DFT results

According to SevenNet-0 (machine-learned potential), the (100) surface of WMoSi4 (C2/m) (15.7 Å film) has a surface energy γ of 1.16 J m⁻².
According to PET-OMAD-S (machine-learned potential), the (10-10) surface of wurtzite GaSb (P63mc) (11.4 Å film) has a surface energy γ of 0.45 J m⁻².